Calculations on the band of the rock of CH3 bonded to N (mixed with the antisymmetric N-C stretch of CH3 bonded to N; the 2nd highest in wavenumber of 3 such; one mode per cell) at the reacting site before the step O-Hf(C5H5)(NMe2)(OH)* + H2O → O-Hf(C5H5)(OH)2* + HNMe2 (earlier: HfCp(NMe2)3 binds at O-H and loses NMe2 as HNMe2, then H2O replaces the grafted group's NMe2 with OH, releasing HNMe2) on α-cristobalite SiO2(101) with 4.9 single silanols per nm² (1.6 nm² cell) with GGA-PBEsol (remark: not checked against measurements; rough, from few k-points) yield a per-cell infrared absorption intensity summed over x and y in the surface plane of 1.4 km/mol.